the SiO2 analogue of gmelinite (GME) at a temperature of 250 K and a pressure of 1 bar was studied in PBE-D3(BJ), where its lattice energy relative to the quartz form equals 13.7 kJ/mol per T.